First-principles data

| formula | system | functional | remark | result |
|---|---|---|---|---|
| a free-standing (110) film of 5 cation layers cut from polar orthorhombic (Pmn21) HfO2 | indexed on a 3.4 × 5.1 × 3.8 Å cell, with 4 H2O taken up on each face per 47 Å² cell | one-shot HSE06 on r²SCAN+rVV10 orbitals and geometries | the same calculation in r2SCAN+rVV10 missed its lab check | γ_surf (mean of both faces, relative to the crystal and free H2O at 0 K) -0.27 J/m2; reaction energy per H₂O taken up by the bare film (negative if exothermic) -1.135 eV |
| WF6 adsorbed on Co(0001), with a full layer of H in fcc hollows | coverage 1.19 per nm², intact | rev-vdW-DF2 | not checked against measurements | adsorption energy, defined as E(adsorbate/surface) − E(surface) − E(free adsorbate) -0.28 eV |